DFT results

At the DFT-r2SCAN level, ZrMoSi (Pnma) shows a single-crystal elastic constant C11 of 317 GPa, a single-crystal elastic constant C12 of 159 GPa, a single-crystal elastic constant C13 of 97.8 GPa, a single-crystal elastic constant C22 of 259 GPa, a single-crystal elastic constant C23 of 120 GPa and a single-crystal elastic constant C33 of 362 GPa.